At the r2SCAN+rVV10 level, S-covered W(110) at a coverage of 10.6 S atoms/nm², starting from the clean surface (0.85 nm² cell) shows an avg. Bader partial charge, added S on 3 W of -0.72 e and a d_S-W (avg.), added S bound to 3 W of 2.392 Å.